DFT results

According to PBEsol (partly with r2SCAN force constants) + T-matrix and Boltzmann transport, Ga on Ge's site in zinc-blende GeSi in F-43m (ordered model, charge -1, no free-carrier scattering, 1e20 defects/cm³) (remark: the same calculation in r2SCAN missed its lab check on dopants that give free carriers; the real, disordered material conducts heat much less well) has a ⟨τ_ph-def⁻¹⟩ at 0.5 THz (mass difference only) of 1.9e-05 ns⁻¹, a ⟨τ_ph-def⁻¹⟩ at 1 THz (mass difference only) of 0.00034 ns⁻¹, a ⟨τ_ph-def⁻¹⟩ at 1.5 THz (mass difference only) of 0.0021 ns⁻¹, a ⟨τ_ph-def⁻¹⟩ at 2 THz (mass difference only) of 0.012 ns⁻¹, a ⟨τ_ph-def⁻¹⟩ at 3 THz (mass difference only) of 0.17 ns⁻¹ and a ⟨τ_ph-def⁻¹⟩ at 4 THz (mass difference only) of 0.18 ns⁻¹.
According to HSE06+rVV10 on r2SCAN+rVV10 geometries, one lithium atom on an unsupported 1H-WS2 monolayer with two neighbouring columns of sulfur removed (remark: the same calculation in r2SCAN+rVV10 missed its lab check) has a binding strength at the deepest site, measured from the isolated atom (positive if bound) of 2.89 eV and a relative energy of the deepest site (zero: adatom on pristine sheet) of -1.46 eV.
According to DFT-PBEsol, polar Pca2₁ Hf0.5Zr0.5O2 containing Sc on 6.25% of cation sites together with compensating O-site vacancies on 1.56% of O sites ((111) film at 0% biaxial strain, one quasi-random Hf15Zr15Sc2O63 cell, lowest unconstrained path found for polarization reversal in 32 formula units) (remark: not checked against measurements; its saddle is one of uniform reversal) has an activation barrier for ferroelectric switching of 42.9 meV per formula unit.
According to transition-state theory on HSE06-D3(BJ)//r2SCAN+rVV10, the reaction Mo(MeCp)(CO)2(NO) → C8H6MoNO3* + H* (by C-H scission; Mo(MeCp)(CO)2(NO) = dicarbonyl(methylcyclopentadienyl)(nitrosyl)molybdenum) on Cu native-oxide surrogate, Cu2O(100) with 5.6 bridging OH per square nanometer (1.43 nm² cell, gas at 10 Pa) (remark: r2SCAN+rVV10 missed its lab check on sticking probabilities; a by-product's leaving isn't counted; a lower path may exist; the product can fall back, so it assumes a further step that takes 1 s; with estimated vibrations) has a log10 of the net rate per site in s⁻¹ at 150 °C, ignoring competing reactions of -13.0, a log10 of the net rate per site in s⁻¹ at 250 °C, ignoring competing reactions of -13.2, a log10 of the net rate per site in s⁻¹ at 350 °C, ignoring competing reactions of -13.5 and a log10 of the net rate per site in s⁻¹ at 450 °C, ignoring competing reactions of -13.7.
At the DFT-PBEsol level, Lu-substituted wurtzite AlN (33.3% cation-site substitution) ((0001) film at 0% biaxial strain, one quasi-random Al32Lu16N48 cell) (remark: not checked against measurements) shows a cell length a of 3.317 Å and a unit-cell dimension along the c axis of 5.101 Å.
At the HSE06 on r2SCAN geometries level, a Ga atom (neighbours O at 1.84, 1.85, 1.89 and 2.03 Å; nearest metal Ga at 2.73 Å; 1.61 Å from the defect) at an O vacancy (charge +1; the missing O was bonded to 1 In, 1 Ga and 1 Zn; nearest metals Ga at 1.6 Å, Zn at 1.8 Å, In at 2.0 Å, Zn at 3.4 Å and In at 3.4 Å) in a-InGaZnO4 model prepared by cooling at 3 K/ps (remark: a learned potential made the glass; this form is never the stable one in HSE06) shows an atomic s spin population ρ_s in the PAW sphere of 0.032 electrons, a p-orbital spin population in the atom's PAW sphere of 0.030 electrons and a d component of the site-projected spin magnetisation (PAW sphere) of 0.009 electrons.
According to DFT-r2SCAN, an In atom (neighbours O at 2.07, 2.08, 2.11 and 2.12 Å; nearest metal Zn at 2.91 Å; 4.34 Å from the defect) at an O vacancy holding one H (charge 0; as H on metal; the missing O was bonded to 1 In, 1 Ga and 2 Zn; nearest metals In at 2.0 Å, In at 2.0 Å, Zn at 2.1 Å, Ga at 2.6 Å and Zn at 3.3 Å) in amorphous indium gallium zinc oxide with an atomic ratio of In:Ga:Zn = 1:1:2 (remark: not checked against measurements; a learned potential made the glass; it may ionize in a larger cell; this method's Ga and In couplings were 30 to 70% too small in two measured radicals; the isotropic part lacks core polarization; this form is never the stable one in HSE06) has a ¹¹⁵In isotropic hyperfine coupling constant of 171 MHz, a ¹¹⁵In hyperfine coupling tensor principal component (smallest in magnitude) of 170 MHz, a ¹¹⁵In A-tensor principal value (middle by absolute value) of 170 MHz and a principal hyperfine parameter A_ii of ¹¹⁵In (largest in magnitude) of 174 MHz.
According to r2SCAN+rVV10//rev-vdW-DF2, the reaction CH2NH2* → CH2* + NH2* on Ru(10-11) (remark: the same calculation in rev-vdW-DF2 missed its lab check) has an intrinsic activation energy of the surface step, from the adsorbed reactant of 1.11 eV.